Calculations on a surface O atom (bonded to Si, and to Hf of the adsorbate; 0.3 Å below the adsorbate-free surface's top heavy atom) beside the adsorbed product of the step O-Hf(OMe)3* + H2O → O-Hf(OH)(OMe)2* + MeOH (earlier: Hf(OMe)4 monomer binds at O-H and loses OMe as MeOH) on hydroxylated α-cristobalite SiO2(101) (single silanols, 4.9 OH/nm²) (coverage 0.61 per nm²) with r2SCAN+rVV10 (remark: the product may have lower forms) yield a r(O-Si) of 1.60 Å and an oxygen–hafnium bond distance to the adsorbate of 1.95 Å.